Computed values

## LaFe<sub>4</sub>Al<sub>8</sub> (space group No. 139), no spin
OFR2 results
density of states within about 0.4 eV of the Fermi level: 0.980 states/eV per atom

## Au<sub>6</sub>Sn<sub>2</sub>Bi<sub>3</sub>Sb (space group No. 38), -0.8% uniaxial strain along [001]
vdW-DF2 results
density of states within about 0.4 eV of the Fermi level: 0.438 states/eV per atom